Relaxed structures from a DFT study of Si3H8 adsorbed on Si-terminated tetragonal MoSi2(112) precovered with 9.7 CO per nm²

They can include metastable forms and reference structures, such as a clean host or a free molecule. Learned potentials proposed many of the starting structures, and made any amorphous part.

A slab (C12H8Mo24O12Si63), relaxed in rev-vdW-DF2 with the first 48 atoms held:
119
Lattice="12.8556 0 0 -3.222 9.6417 0 0 0 27.5" pbc="T T F"
Si 3.178 3.18 6
Si 9.606 3.18 6
Si -0.039 6.394 6
Si 6.389 6.394 6
Si 3.172 9.608 6
Si 9.6 9.608 6
Si 5.609 2.397 6.673
Si 12.036 2.397 6.673
Si 2.392 5.611 6.673
Si 8.82 5.611 6.673
Si -0.825 8.825 6.673
Si 5.603 8.825 6.673
Mo 1.581 1.583 7.321
Mo 8.009 1.583 7.321
Mo 4.793 4.797 7.321
Mo 11.22 4.797 7.321
Mo 1.576 8.011 7.321
Mo 8.004 8.011 7.321
Si 3.982 0.769 7.968
Si 10.41 0.769 7.968
Si 0.765 3.983 7.968
Si 7.193 3.983 7.968
Si 3.977 7.197 7.968
Si 10.404 7.197 7.968
Si 3.196 3.199 8.641
Si 9.624 3.199 8.641
Si -0.02 6.413 8.641
Si 6.407 6.413 8.641
Si 3.191 9.627 8.641
Si 9.619 9.627 8.641
Mo 5.597 2.385 9.289
Mo 12.024 2.385 9.289
Mo 2.38 5.599 9.289
Mo 8.808 5.599 9.289
Mo -0.836 8.813 9.289
Mo 5.591 8.813 9.289
Si 1.57 1.571 9.937
Si 7.997 1.571 9.937
Si 4.781 4.785 9.937
Si 11.209 4.785 9.937
Si 1.564 7.999 9.937
Si 7.992 7.999 9.937
Si 4 0.787 10.609
Si 10.428 0.787 10.609
Si 0.784 4.001 10.609
Si 7.212 4.001 10.609
Si 3.995 7.215 10.609
Si 10.423 7.215 10.609
Mo 3.205 3.233 11.289
Mo 9.605 3.151 11.329
Mo -0.043 6.395 11.33
Mo 6.389 6.405 11.287
Mo 3.183 9.6 11.296
Mo 9.618 9.625 11.309
Si 5.53 8.901 11.816
Si 5.63 2.387 11.902
Si 8.828 5.525 11.91
Si 2.366 5.615 11.852
Si -0.788 2.38 11.96
Si -0.856 8.838 12.051
Si 8.158 7.954 12.33
Si 4.855 4.808 12.542
Si 1.599 8.046 12.631
Si 8.012 1.541 12.733
Si 11.186 4.771 12.707
Si 1.538 1.468 12.935
Mo 4.065 0.856 13.155
Mo 10.469 0.721 13.261
Mo 10.377 7.141 13.252
Mo 4.023 7.183 13.346
Mo 7.224 4.012 13.366
Mo 0.743 4.159 13.388
Si 3.127 3.099 13.806
Si -0.059 6.571 13.847
Si 6.374 7.77 13.785
Si 9.7 3.131 13.904
Si 3.131 9.615 13.902
Si 9.422 9.275 13.978
Si 2.779 5.339 14.442
Si 8.177 6.205 14.384
Si -0.544 2.25 14.579
Si 5.485 2.517 14.599
C 0.746 0.919 14.844
Si 5.652 5.459 14.944
C 9.928 0.425 15.179
C -2.301 6.885 15.241
Si -0.073 9.624 15.2
C 7.84 3.642 15.25
C 0.325 4.446 15.321
C 3.947 7.815 15.259
C 0.425 7.737 15.417
C 6.415 1.129 15.584
C 10.867 3.002 15.629
O 1.711 0.648 15.808
C 5.048 3.813 16.025
C 7.168 6.338 16.073
O 9.652 0.272 16.296
C 2.81 5.352 16.316
O 1.098 7.331 16.339
O 8.006 3.519 16.402
O -2.234 6.745 16.398
O 4.024 7.997 16.409
O 0.125 4.638 16.46
O 6.662 0.894 16.721
H 3.879 0.256 16.78
O 10.579 3.131 16.771
O 4.899 3.626 17.197
O 7.219 6.817 17.159
O 2.867 5.345 17.458
H 1.595 2.762 17.721
Si 3.647 0.398 18.362
H 0.46 0.695 18.396
Si 1.635 1.58 18.625
H 4.834 1.23 18.707
H -0.528 7.015 18.726
H 1.867 7.326 19.228
Si 0.501 7.903 19.33
H 1.635 2.051 20.044
H 0.166 8.144 20.768

A slab (C12H8Mo24O12Si63), relaxed in rev-vdW-DF2 with the first 48 atoms held:
119
Lattice="12.8556 0 0 -3.222 9.6417 0 0 0 27.5" pbc="T T F"
Si 3.178 3.18 6
Si 9.606 3.18 6
Si -0.039 6.394 6
Si 6.389 6.394 6
Si 3.172 9.608 6
Si 9.6 9.608 6
Si 5.609 2.397 6.673
Si 12.036 2.397 6.673
Si 2.392 5.611 6.673
Si 8.82 5.611 6.673
Si -0.825 8.825 6.673
Si 5.603 8.825 6.673
Mo 1.581 1.583 7.321
Mo 8.009 1.583 7.321
Mo 4.793 4.797 7.321
Mo 11.22 4.797 7.321
Mo 1.576 8.011 7.321
Mo 8.004 8.011 7.321
Si 3.982 0.769 7.968
Si 10.41 0.769 7.968
Si 0.765 3.983 7.968
Si 7.193 3.983 7.968
Si 3.977 7.197 7.968
Si 10.404 7.197 7.968
Si 3.196 3.199 8.641
Si 9.624 3.199 8.641
Si -0.02 6.413 8.641
Si 6.407 6.413 8.641
Si 3.191 9.627 8.641
Si 9.619 9.627 8.641
Mo 5.597 2.385 9.289
Mo 12.024 2.385 9.289
Mo 2.38 5.599 9.289
Mo 8.808 5.599 9.289
Mo -0.836 8.813 9.289
Mo 5.591 8.813 9.289
Si 1.57 1.571 9.937
Si 7.997 1.571 9.937
Si 4.781 4.785 9.937
Si 11.209 4.785 9.937
Si 1.564 7.999 9.937
Si 7.992 7.999 9.937
Si 4 0.787 10.609
Si 10.428 0.787 10.609
Si 0.784 4.001 10.609
Si 7.212 4.001 10.609
Si 3.995 7.215 10.609
Si 10.423 7.215 10.609
Mo 3.212 3.233 11.281
Mo 9.604 3.16 11.327
Mo -0.059 6.431 11.32
Mo 6.399 6.391 11.301
Mo 3.197 9.587 11.299
Mo 9.602 9.626 11.294
Si 2.396 5.597 11.824
Si 5.596 2.41 11.949
Si 8.915 5.511 11.853
Si 5.545 8.829 11.912
Si -0.79 2.371 12.049
Si -0.904 8.855 12.053
Si 7.968 8.144 12.348
Si 4.834 4.816 12.592
Si 1.513 8.064 12.592
Si 8.012 1.56 12.674
Si -1.613 4.83 12.694
Si 1.548 1.55 12.9
Mo 4.052 0.836 13.131
Mo 10.389 0.732 13.248
Mo 0.807 4.104 13.151
Mo 10.298 7.202 13.243
Mo 7.234 3.983 13.344
Mo 3.996 7.206 13.369
Si 7.792 6.35 13.816
Si 3.094 9.621 13.821
Si 9.682 3.106 13.86
Si -0.114 6.486 13.907
Si 9.425 9.44 13.913
Si 3.082 3.171 13.988
Si 2.225 5.712 14.331
Si 6.202 8.221 14.385
Si 5.481 2.412 14.604
C 0.751 1.027 14.868
Si 5.502 5.715 14.922
Si -0.085 2.738 14.966
C 9.986 7.018 15.238
C 3.509 7.796 15.209
Si -0.121 9.598 15.155
C 10.407 0.789 15.256
C 7.661 3.893 15.313
C 6.726 1.19 15.417
C 4.235 3.503 15.404
C 10.973 3.514 15.387
C -0.091 7.685 15.579
O 1.685 0.605 15.827
O 4.625 4.707 15.979
C 6.205 7.213 16.105
C 2.128 5.455 16.206
O 3.254 7.971 16.344
O 10.46 0.802 16.423
O 7.334 0.977 16.421
O 10.729 4.147 16.374
O 9.784 6.973 16.38
O 7.851 3.9 16.461
H 4.064 0.201 16.723
O -0.137 7.18 16.673
C 0.339 2.845 16.902
O 6.544 7.301 17.24
O 1.928 5.294 17.321
O 0.45 2.62 18.01
H 5.765 3.017 18.091
Si 3.999 0.372 18.289
H 3.38 3.531 18.409
H 2.589 0.011 18.621
Si 4.498 2.617 18.759
H 3.724 9.091 19.036
H 2.163 7.195 19.073
Si 2.346 8.64 19.369
H 4.691 2.646 20.243
H 2.078 8.882 20.82

A slab (C12H8Mo24O12Si63), relaxed in rev-vdW-DF2 with the first 48 atoms held:
119
Lattice="12.8556 0 0 -3.222 9.6417 0 0 0 27.5" pbc="T T F"
Si 3.178 3.18 6
Si 9.606 3.18 6
Si -0.039 6.394 6
Si 6.389 6.394 6
Si 3.172 9.608 6
Si 9.6 9.608 6
Si 5.609 2.397 6.673
Si 12.036 2.397 6.673
Si 2.392 5.611 6.673
Si 8.82 5.611 6.673
Si -0.825 8.825 6.673
Si 5.603 8.825 6.673
Mo 1.581 1.583 7.321
Mo 8.009 1.583 7.321
Mo 4.793 4.797 7.321
Mo 11.22 4.797 7.321
Mo 1.576 8.011 7.321
Mo 8.004 8.011 7.321
Si 3.982 0.769 7.968
Si 10.41 0.769 7.968
Si 0.765 3.983 7.968
Si 7.193 3.983 7.968
Si 3.977 7.197 7.968
Si 10.404 7.197 7.968
Si 3.196 3.199 8.641
Si 9.624 3.199 8.641
Si -0.02 6.413 8.641
Si 6.407 6.413 8.641
Si 3.191 9.627 8.641
Si 9.619 9.627 8.641
Mo 5.597 2.385 9.289
Mo 12.024 2.385 9.289
Mo 2.38 5.599 9.289
Mo 8.808 5.599 9.289
Mo -0.836 8.813 9.289
Mo 5.591 8.813 9.289
Si 1.57 1.571 9.937
Si 7.997 1.571 9.937
Si 4.781 4.785 9.937
Si 11.209 4.785 9.937
Si 1.564 7.999 9.937
Si 7.992 7.999 9.937
Si 4 0.787 10.609
Si 10.428 0.787 10.609
Si 0.784 4.001 10.609
Si 7.212 4.001 10.609
Si 3.995 7.215 10.609
Si 10.423 7.215 10.609
Mo 3.199 3.235 11.28
Mo 9.609 3.153 11.338
Mo -0.048 6.4 11.332
Mo 6.402 6.389 11.3
Mo 3.195 9.594 11.286
Mo 9.614 9.633 11.314
Si 8.898 5.521 11.823
Si 5.612 2.393 11.872
Si 2.364 5.63 11.862
Si 5.55 8.818 11.905
Si -0.786 2.395 11.951
Si -0.881 8.833 12.057
Si 7.95 8.168 12.355
Si 4.823 4.824 12.563
Si 1.545 8.036 12.611
Si 8.047 1.557 12.681
Si 11.189 4.777 12.738
Si 1.54 1.496 12.924
Mo 4.088 0.847 13.18
Mo 10.307 7.146 13.219
Mo 10.487 0.788 13.318
Mo 0.759 4.133 13.341
Mo 4.017 7.228 13.346
Mo 7.17 3.996 13.398
Si 3.176 3.096 13.772
Si 7.766 6.372 13.803
Si 3.155 9.599 13.798
Si 9.629 3.142 13.923
Si -0.123 6.506 13.859
Si 9.476 9.299 13.966
Si 2.795 5.297 14.44
Si 6.17 8.145 14.433
Si -0.553 2.307 14.57
Si 5.612 2.364 14.592
C 0.746 0.968 14.858
Si 5.466 5.667 14.973
C 3.239 7.717 15.13
C 10.079 6.737 15.183
Si -0.12 9.547 15.197
C 10.389 0.587 15.326
C 7.826 3.978 15.303
C 6.857 1.058 15.366
C 0.714 4.239 15.356
C -0.078 7.612 15.513
C 10.939 3.276 15.58
O 1.728 0.723 15.812
C 3.757 5.202 16.095
C 6.232 7.202 16.146
O 2.848 7.921 16.219
O 7.515 0.861 16.344
O 9.934 6.54 16.318
C 5.209 3.007 16.352
O 8.048 4.034 16.447
O 10.465 0.541 16.489
O 0.73 4.282 16.523
O -0.126 7.071 16.594
O 10.744 3.678 16.672
H 0.612 9.637 16.815
O 3.586 5.19 17.275
O 6.591 7.269 17.274
O 5.335 3.021 17.494
H 2.183 2.744 18.159
Si 3.788 0.01 18.421
H 5.12 0.653 18.636
H 0.715 0.823 18.605
H 1.54 6.618 18.805
Si 2.018 1.473 18.916
H -0.863 6.943 19.305
Si 0.507 7.515 19.386
H 2.106 1.75 20.381
H 0.837 7.795 20.82

A slab (C12H8Mo24O12Si63), relaxed in rev-vdW-DF2 with the first 48 atoms held:
119
Lattice="12.8556 0 0 -3.222 9.6417 0 0 0 27.5" pbc="T T F"
Si 3.178 3.18 6
Si 9.606 3.18 6
Si -0.039 6.394 6
Si 6.389 6.394 6
Si 3.172 9.608 6
Si 9.6 9.608 6
Si 5.609 2.397 6.673
Si 12.036 2.397 6.673
Si 2.392 5.611 6.673
Si 8.82 5.611 6.673
Si -0.825 8.825 6.673
Si 5.603 8.825 6.673
Mo 1.581 1.583 7.321
Mo 8.009 1.583 7.321
Mo 4.793 4.797 7.321
Mo 11.22 4.797 7.321
Mo 1.576 8.011 7.321
Mo 8.004 8.011 7.321
Si 3.982 0.769 7.968
Si 10.41 0.769 7.968
Si 0.765 3.983 7.968
Si 7.193 3.983 7.968
Si 3.977 7.197 7.968
Si 10.404 7.197 7.968
Si 3.196 3.199 8.641
Si 9.624 3.199 8.641
Si -0.02 6.413 8.641
Si 6.407 6.413 8.641
Si 3.191 9.627 8.641
Si 9.619 9.627 8.641
Mo 5.597 2.385 9.289
Mo 12.024 2.385 9.289
Mo 2.38 5.599 9.289
Mo 8.808 5.599 9.289
Mo -0.836 8.813 9.289
Mo 5.591 8.813 9.289
Si 1.57 1.571 9.937
Si 7.997 1.571 9.937
Si 4.781 4.785 9.937
Si 11.209 4.785 9.937
Si 1.564 7.999 9.937
Si 7.992 7.999 9.937
Si 4 0.787 10.609
Si 10.428 0.787 10.609
Si 0.784 4.001 10.609
Si 7.212 4.001 10.609
Si 3.995 7.215 10.609
Si 10.423 7.215 10.609
Mo 3.236 3.232 11.274
Mo 9.593 3.168 11.329
Mo -0.046 6.425 11.316
Mo 6.389 6.403 11.293
Mo 3.187 9.598 11.32
Mo 9.612 9.612 11.3
Si 2.378 5.612 11.845
Si 5.529 8.894 11.824
Si 5.627 2.387 11.921
Si 8.845 5.537 11.931
Si 12.071 2.334 12.064
Si -0.869 8.846 12.061
Si 8.153 7.953 12.352
Si 4.858 4.809 12.547
Si 1.551 8.033 12.62
Si 8.01 1.552 12.694
Si 11.241 4.817 12.659
Si 1.525 1.499 12.939
Mo 4.049 0.842 13.146
Mo 10.39 0.674 13.216
Mo 0.806 4.074 13.159
Mo 10.372 7.195 13.271
Mo 7.264 4.001 13.367
Mo 3.987 7.155 13.356
Si 9.792 3.047 13.838
Si 3.133 3.123 13.791
Si 6.346 7.812 13.817
Si -0.047 6.372 13.868
Si 9.385 9.415 13.945
Si 3.077 9.555 13.886
Si 2.564 5.354 14.412
Si 8.176 6.211 14.389
Si 5.466 2.535 14.581
C 0.773 0.973 14.876
Si 5.639 5.478 14.901
Si -0.055 2.685 15.002
Si -0.1 9.483 15.143
C 10.143 0.612 15.212
C 7.862 3.592 15.242
C 10.366 7.164 15.293
C 3.853 7.714 15.284
C 11.012 3.475 15.4
C 0.221 7.574 15.434
C 6.42 1.129 15.512
O 1.724 0.537 15.815
C 4.993 3.878 15.953
C 7.141 6.339 16.06
C 2.517 5.26 16.275
O 10.013 0.578 16.367
O 8.06 3.43 16.383
O 10.756 4.149 16.358
O 3.867 7.895 16.437
O 0.529 7.067 16.498
O 10.322 7.173 16.457
O 6.659 0.877 16.653
H 3.909 0.089 16.815
C 0.44 2.894 16.882
O 4.785 3.695 17.122
O 7.17 6.796 17.157
O 2.561 5.179 17.418
O 0.649 2.833 17.999
H 1.989 8.485 18.449
Si 0.822 9.408 18.366
H -2.347 9.153 18.627
H -1.232 6.989 18.962
Si -1.16 8.456 19.201
H 5.822 2.339 19.263
H 3.388 2.732 19.389
Si 4.492 1.745 19.552
H -1.117 8.72 20.672
H 4.464 1.25 20.966

A slab (C12H8Mo24O12Si63), relaxed in rev-vdW-DF2 with the first 48 atoms held:
119
Lattice="12.8556 0 0 -3.222 9.6417 0 0 0 27.5" pbc="T T F"
Si 3.178 3.18 6
Si 9.606 3.18 6
Si -0.039 6.394 6
Si 6.389 6.394 6
Si 3.172 9.608 6
Si 9.6 9.608 6
Si 5.609 2.397 6.673
Si 12.036 2.397 6.673
Si 2.392 5.611 6.673
Si 8.82 5.611 6.673
Si -0.825 8.825 6.673
Si 5.603 8.825 6.673
Mo 1.581 1.583 7.321
Mo 8.009 1.583 7.321
Mo 4.793 4.797 7.321
Mo 11.22 4.797 7.321
Mo 1.576 8.011 7.321
Mo 8.004 8.011 7.321
Si 3.982 0.769 7.968
Si 10.41 0.769 7.968
Si 0.765 3.983 7.968
Si 7.193 3.983 7.968
Si 3.977 7.197 7.968
Si 10.404 7.197 7.968
Si 3.196 3.199 8.641
Si 9.624 3.199 8.641
Si -0.02 6.413 8.641
Si 6.407 6.413 8.641
Si 3.191 9.627 8.641
Si 9.619 9.627 8.641
Mo 5.597 2.385 9.289
Mo 12.024 2.385 9.289
Mo 2.38 5.599 9.289
Mo 8.808 5.599 9.289
Mo -0.836 8.813 9.289
Mo 5.591 8.813 9.289
Si 1.57 1.571 9.937
Si 7.997 1.571 9.937
Si 4.781 4.785 9.937
Si 11.209 4.785 9.937
Si 1.564 7.999 9.937
Si 7.992 7.999 9.937
Si 4 0.787 10.609
Si 10.428 0.787 10.609
Si 0.784 4.001 10.609
Si 7.212 4.001 10.609
Si 3.995 7.215 10.609
Si 10.423 7.215 10.609
Mo 3.236 3.232 11.274
Mo 9.593 3.168 11.329
Mo -0.046 6.425 11.316
Mo 6.389 6.403 11.293
Mo 3.187 9.598 11.32
Mo 9.612 9.613 11.3
Si 2.378 5.612 11.845
Si 5.529 8.894 11.824
Si 5.627 2.387 11.921
Si 8.845 5.537 11.931
Si 12.071 2.335 12.063
Si -0.869 8.846 12.061
Si 8.153 7.953 12.352
Si 4.858 4.809 12.547
Si 1.55 8.033 12.62
Si 8.01 1.552 12.694
Si 11.241 4.818 12.659
Si 1.525 1.5 12.939
Mo 4.049 0.842 13.146
Mo 10.39 0.674 13.216
Mo 0.806 4.074 13.159
Mo 10.371 7.195 13.272
Mo 7.264 4.001 13.368
Mo 3.987 7.155 13.356
Si 9.792 3.048 13.837
Si 3.134 3.124 13.791
Si 6.346 7.813 13.817
Si -0.047 6.373 13.868
Si 9.385 9.416 13.945
Si 3.076 9.556 13.886
Si 2.563 5.356 14.411
Si 8.176 6.211 14.39
Si 5.465 2.535 14.581
C 0.773 0.974 14.876
Si 5.639 5.478 14.901
Si -0.055 2.686 15.002
Si -0.1 9.483 15.143
C 10.144 0.614 15.212
C 7.862 3.592 15.242
C 10.361 7.17 15.294
C 3.854 7.715 15.284
C 11.012 3.478 15.399
C 0.215 7.573 15.438
C 6.421 1.129 15.511
O 1.725 0.539 15.815
C 4.993 3.879 15.953
C 7.14 6.339 16.061
C 2.519 5.263 16.275
O 10.015 0.58 16.367
O 8.061 3.43 16.383
O 10.757 4.154 16.355
O 3.867 7.897 16.436
O 0.514 7.064 16.503
O 10.314 7.183 16.459
O 6.661 0.878 16.652
H 3.914 0.094 16.812
C 0.444 2.9 16.88
O 4.784 3.695 17.122
O 7.169 6.795 17.158
O 2.564 5.186 17.418
O 0.659 2.849 17.996
H 1.976 8.474 18.448
Si 0.825 9.416 18.364
H -2.348 9.205 18.607
H -1.262 7.033 18.98
H 5.862 2.331 19.245
Si -1.175 8.501 19.2
H 3.433 2.739 19.418
Si 4.534 1.743 19.552
H -1.139 8.785 20.667
H 4.527 1.235 20.961

A slab (C12H8Mo24O12Si63), relaxed in rev-vdW-DF2 with the first 48 atoms held:
119
Lattice="12.8556 0 0 -3.222 9.6417 0 0 0 27.5" pbc="T T F"
Si 3.178 3.18 6
Si 9.606 3.18 6
Si -0.039 6.394 6
Si 6.389 6.394 6
Si 3.172 9.608 6
Si 9.6 9.608 6
Si 5.609 2.397 6.673
Si 12.036 2.397 6.673
Si 2.392 5.611 6.673
Si 8.82 5.611 6.673
Si -0.825 8.825 6.673
Si 5.603 8.825 6.673
Mo 1.581 1.583 7.321
Mo 8.009 1.583 7.321
Mo 4.793 4.797 7.321
Mo 11.22 4.797 7.321
Mo 1.576 8.011 7.321
Mo 8.004 8.011 7.321
Si 3.982 0.769 7.968
Si 10.41 0.769 7.968
Si 0.765 3.983 7.968
Si 7.193 3.983 7.968
Si 3.977 7.197 7.968
Si 10.404 7.197 7.968
Si 3.196 3.199 8.641
Si 9.624 3.199 8.641
Si -0.02 6.413 8.641
Si 6.407 6.413 8.641
Si 3.191 9.627 8.641
Si 9.619 9.627 8.641
Mo 5.597 2.385 9.289
Mo 12.024 2.385 9.289
Mo 2.38 5.599 9.289
Mo 8.808 5.599 9.289
Mo -0.836 8.813 9.289
Mo 5.591 8.813 9.289
Si 1.57 1.571 9.937
Si 7.997 1.571 9.937
Si 4.781 4.785 9.937
Si 11.209 4.785 9.937
Si 1.564 7.999 9.937
Si 7.992 7.999 9.937
Si 4 0.787 10.609
Si 10.428 0.787 10.609
Si 0.784 4.001 10.609
Si 7.212 4.001 10.609
Si 3.995 7.215 10.609
Si 10.423 7.215 10.609
Mo 12.834 0.009 11.294
Mo 3.204 3.18 11.309
Mo 9.592 3.161 11.309
Mo -0.054 6.412 11.324
Mo 6.405 6.406 11.306
Mo 3.177 9.608 11.332
Si 8.902 5.53 11.806
Si 2.384 5.579 11.836
Si 5.581 2.392 11.942
Si 12.029 2.43 11.864
Si -0.842 8.801 11.912
Si 5.548 8.829 11.91
Si 7.993 8.221 12.411
Si 1.564 1.613 12.647
Si 4.813 4.824 12.614
Si 8.035 1.592 12.668
Si 11.216 4.824 12.721
Si 1.515 7.989 12.713
Mo 0.781 4.01 13.147
Mo 10.307 7.251 13.231
Mo 4.007 0.789 13.333
Mo 7.214 4.019 13.345
Mo 10.476 0.855 13.358
Mo 4.024 7.217 13.389
Si 7.808 6.387 13.781
Si 3.17 9.614 13.848
Si 9.626 3.287 13.893
Si 9.579 9.63 13.899
Si 3.009 3.22 14.038
Si -0.096 6.389 14.013
Si 2.153 5.759 14.356
Si 6.243 8.245 14.385
Si -1.056 9.022 14.49
Si -0.582 2.484 14.555
Si 5.546 2.528 14.558
Si 5.521 5.76 14.931
C 9.932 6.756 15.14
C 3.916 0.719 15.346
C 10.009 0.871 15.325
C 4.251 3.575 15.348
C 7.618 3.957 15.318
C 3.561 7.761 15.262
C 6.639 1.237 15.473
C 10.905 3.517 15.513
C -0.326 7.631 15.665
O 4.626 4.745 15.969
C 0.509 2.13 16.069
C 6.287 7.23 16.095
C 2.021 5.41 16.209
O 9.724 6.561 16.27
O 3.323 7.935 16.395
O 3.938 0.683 16.513
O 9.861 0.919 16.476
O 7.109 1.015 16.538
O 7.802 3.943 16.466
O 10.789 4.032 16.574
O -0.18 7.402 16.82
O 1.187 2.212 16.991
H 9.072 9.074 17.111
O 6.693 7.301 17.21
O 1.807 5.158 17.304
Si 9.456 9.325 18.543
H -1.905 9.398 18.564
H 8.864 4.834 18.732
H 12.142 1.038 18.887
H -1.792 5.731 19.268
Si 9.652 5.595 19.738
H 7.234 7.678 20.137
Si 8.725 7.722 20.085
H 9.648 4.843 21.028
H 9.215 8.245 21.402

A slab (C12Mo24O12Si60), relaxed in rev-vdW-DF2 with the first 48 atoms held:
108
Lattice="12.8556 0 0 -3.222 9.6417 0 0 0 27.5" pbc="T T F"
Si 3.178 3.18 6
Si 9.606 3.18 6
Si -0.039 6.394 6
Si 6.389 6.394 6
Si 3.172 9.608 6
Si 9.6 9.608 6
Si 5.609 2.397 6.673
Si 12.036 2.397 6.673
Si 2.392 5.611 6.673
Si 8.82 5.611 6.673
Si -0.825 8.825 6.673
Si 5.603 8.825 6.673
Mo 1.581 1.583 7.321
Mo 8.009 1.583 7.321
Mo 4.793 4.797 7.321
Mo 11.22 4.797 7.321
Mo 1.576 8.011 7.321
Mo 8.004 8.011 7.321
Si 3.982 0.769 7.968
Si 10.41 0.769 7.968
Si 0.765 3.983 7.968
Si 7.193 3.983 7.968
Si 3.977 7.197 7.968
Si 10.404 7.197 7.968
Si 3.196 3.199 8.641
Si 9.624 3.199 8.641
Si -0.02 6.413 8.641
Si 6.407 6.413 8.641
Si 3.191 9.627 8.641
Si 9.619 9.627 8.641
Mo 5.597 2.385 9.289
Mo 12.024 2.385 9.289
Mo 2.38 5.599 9.289
Mo 8.808 5.599 9.289
Mo -0.836 8.813 9.289
Mo 5.591 8.813 9.289
Si 1.57 1.571 9.937
Si 7.997 1.571 9.937
Si 4.781 4.785 9.937
Si 11.209 4.785 9.937
Si 1.564 7.999 9.937
Si 7.992 7.999 9.937
Si 4 0.787 10.609
Si 10.428 0.787 10.609
Si 0.784 4.001 10.609
Si 7.212 4.001 10.609
Si 3.995 7.215 10.609
Si 10.423 7.215 10.609
Mo 3.168 9.586 11.237
Mo 3.172 3.229 11.317
Mo 9.615 3.184 11.33
Mo -0.029 6.384 11.329
Mo 6.404 6.409 11.295
Mo 9.616 9.617 11.277
Si 5.511 8.919 11.817
Si 5.637 2.358 11.905
Si 8.828 5.537 11.933
Si 2.38 5.629 11.857
Si -0.822 8.816 11.935
Si 12.028 2.37 11.97
Si 8.203 7.956 12.367
Si 4.862 4.799 12.54
Si 1.566 1.559 12.66
Si 11.23 4.817 12.661
Si 1.631 8.048 12.665
Si 7.885 1.448 12.892
Mo 4.014 0.812 13.123
Mo 10.445 0.735 13.245
Mo -2.373 7.231 13.324
Mo 4.044 7.165 13.349
Mo 7.216 4.005 13.368
Mo 0.775 4.065 13.372
Si 9.656 3.142 13.835
Si 6.393 7.797 13.787
Si 3.123 3.045 13.851
Si 0.053 6.473 13.863
Si 6.296 0.018 14.041
Si 9.429 9.38 13.996
Si 8.169 6.213 14.419
Si 2.816 5.321 14.451
Si -0.559 2.186 14.625
Si 5.426 2.442 14.647
Si -0.693 9.199 14.714
Si 5.634 5.457 14.91
C 9.823 0.559 15.157
C 7.76 3.508 15.244
C 0.471 0.792 15.302
C 10.588 6.691 15.265
C 4.023 7.856 15.26
C 0.524 4.167 15.356
C 10.869 3.179 15.506
C 0.38 7.788 15.477
C 6.035 0.933 15.801
O 1.681 0.557 15.87
C 5.019 3.828 16.036
C 7.144 6.301 16.105
O 9.494 0.48 16.265
C 2.783 5.498 16.337
O 7.933 3.311 16.382
O 10.68 6.433 16.395
O 4.168 8.041 16.403
O 0.458 4.264 16.52
O 1.022 7.554 16.453
O 10.587 3.474 16.619
O 5.987 0.693 16.959
O 4.85 3.687 17.204
O 7.178 6.707 17.215
O 2.94 5.585 17.463
